Simulation summary

compound  space group  method  maximum on-site magnetic moment [μ_B]  spontaneous magnetization [T]  energy by which FM order is favored over the best competing order [meV per magnetic atom]
CuMnCl₃  Pnma  r2SCAN+U+rVV10  4.47  0.00  -1
Y15ScMo16O48  Cm  r2SCAN+U  1.67  0.00  -58
Ca₂NiN₂  I4/mmm  r2SCAN  1.09  0.00  -61
ordered GdIn₀.₁₂₅Al₀.₈₇₅O₃  P1̄  r2SCAN  6.86  0.00  -2